Task: estimate the HSE06 hybrid DFT result for the random-alloy phase of Cu0.65Ag0.35GaTe2 (I-42d).
Answer: calculated band gap 1.3 eV

Q: What does HSE06 hybrid DFT give for a random alloy of Cu2ZnSn0.875Ge0.125S4 (I-4)?
A: The calculated band gap is 1.4 eV.